First-principles data

Calculations on the Mo(110) surface reaction step N(CH3)2(s) + HCOOH(s) → HN(CH3)2(s) + HCOO(s), with (s) denoting an adsorbed surface species with harmonic transition-state theory on r2SCAN+rVV10//rev-vdW-DF2 (remark: the same calculation in rev-vdW-DF2 missed its lab check on barriers) yield a log10 of the forward rate constant in s⁻¹ (200 °C, per site at unit coverages) of 5.8, a log10 of the forward rate constant in s⁻¹ (300 °C, per site at unit coverages) of 7.1, a log10 of the forward rate constant in s⁻¹ (400 °C, per site at unit coverages) of 8.0 and a log10 of the backward rate constant in s⁻¹ (300 °C, per site at unit coverages) of 3.7.